## tetragonal MoSi2 (I4/mmm, no. 139), cleavage through a sheet of Re on Mo sites in the (001) plane, C11b structure, 2.44 Re per nm² or 1 per 4 primitive cells of the plane, neutral cell, cut between atomic planes 1.33 Å apart, with Si outermost on both sides
r2SCAN results
remark: not checked against measurements
change in the rigid work of separation per Re atom (from the pure crystal's): -0.17 eV
peak traction (in rigid separation): 36.1 GPa
relative change in the peak traction (from the pure crystal's): 2.2 %